Computed values

AgRu (R-3m, no. 166); DFT-LDA; density of states N(E) averaged over approximately EF ± 0.2 eV: 1.286 states/eV per atom; average Fermi velocity: 3.758 10⁵ m/s
sanmartinite (zinc tungsten oxide), at a pressure of 10 GPa; GGA-PBEsol (remark: doubtful); directionally averaged hole effective mass (harmonic mean): 1.018 m₀